{"compound": "orthorhombic FeO4Re", "space_group": "#18", "method": "r2SCAN+U", "calculated Eg [eV]": 0.00}
{"compound": "rhombohedral HgMgSSe", "space_group": "#160", "method": "hybrid DFT (HSE06)", "calculated Eg [eV]": 1.24}
{"compound": "stannite CdCu2GeTe4", "method": "hybrid DFT (HSE06)", "calculated Eg [eV]": 0.68}
{"compound": "TcClF3", "space_group": "P21/c", "method": "r2SCAN+rVV10", "calculated Eg [eV]": 1.95}
{"compound": "monoclinic NaPdZn", "space_group": "#10", "method": "DFT (r2SCAN)", "calculated Eg [eV]": 0.00}
{"compound": "trigonal Be2C3MgN6", "space_group": "#165", "method": "DFT (r2SCAN)", "calculated Eg [eV]": 4.67}
{"compound": "monoclinic CdHfLi2MgO5", "space_group": "#5", "method": "hybrid DFT (HSE06)", "calculated Eg [eV]": 4.88}
{"compound": "NbRuSb half-Heusler", "method": "hybrid DFT (HSE06)", "calculated Eg [eV]": 1.02}
{"compound": "orthorhombic zinc silicon nitride", "space_group": "#33", "method": "hybrid DFT (HSE06)", "calculated Eg [eV]": 4.85}
{"compound": "tetragonal AsCa4S4Sc", "space_group": "#139", "method": "hybrid DFT (HSE06)", "calculated Eg [eV]": 0.65}
{"compound": "triclinic O5Sr4Zn", "space_group": "#2", "method": "DFT (r2SCAN)", "calculated Eg [eV]": 3.11}
{"compound": "triclinic LaO5RuSi", "space_group": "#2", "method": "hybrid DFT (HSE06)", "calculated Eg [eV]": 1.30}
{"compound": "triclinic Al2NbO5", "space_group": "#2", "system": "spin polarization neglected", "method": "DFT (r2SCAN)", "calculated Eg [eV]": 0.37}
{"compound": "orthorhombic K3O2Rh", "space_group": "#62", "method": "hybrid DFT (HSE06)", "calculated Eg [eV]": 3.25}
{"compound": "rhombohedral AlO6Rh3", "space_group": "#146", "method": "hybrid DFT (HSE06)", "calculated Eg [eV]": 3.11}
{"compound": "trigonal aluminium nitride", "space_group": "#156", "method": "hybrid DFT (HSE06)", "calculated Eg [eV]": 5.14, "experimental value": "AlN (phase not stated): band gap 6.2 eV (298 K, second group's measurement, ±0.1 eV, optical absorption)"}
{"compound": "monoclinic AlBaNaO3", "space_group": "#15", "method": "hybrid DFT (HSE06)", "calculated Eg [eV]": 4.80}
{"compound": "orthorhombic LiNbO4Rb2", "space_group": "#36", "method": "hybrid DFT (HSE06)", "calculated Eg [eV]": 5.50}
{"compound": "Mg3MoN4", "space_group": "P-1", "method": "DFT (PBEsol)", "calculated Eg [eV]": 1.08}
{"compound": "LiMgCdInTe4", "space_group": "I-4", "method": "hybrid DFT (HSE06)", "calculated Eg [eV]": 2.31}
{"compound": "trigonal Al2Cs26P6Te7", "space_group": "#147", "method": "hybrid DFT (HSE06)", "calculated Eg [eV]": 1.26}
{"compound": "La3Co8Tl2", "space_group": "P-3m1", "method": "DFT (r2SCAN)", "calculated Eg [eV]": 0.00}
{"compound": "Ir2MoGa", "space_group": "I4/mmm", "method": "DFT (PBEsol)", "calculated Eg [eV]": 0.00}
{"compound": "Na2CdOF2", "space_group": "I4/mmm", "method": "GW (G0W0 from HSE06)", "calculated Eg [eV]": 3.22}